- half-Heusler LiZnAs (space group F-43m): r2SCAN meta-GGA theoretical smallest valence-to-conduction band separation at the same k-point 1.22 eV [observed: band gap = 1.5 eV (direct)]